BN (boron nitride) [F-43m], defect pair of a B-site vacancy and C on the N site, trigonal C_3v center, charge q = 0 by r2SCAN meta-GGA -> average distance between the defect C atom and 3 neighboring B atoms 1.550 Å, net spin magnetic moment 2 μ_B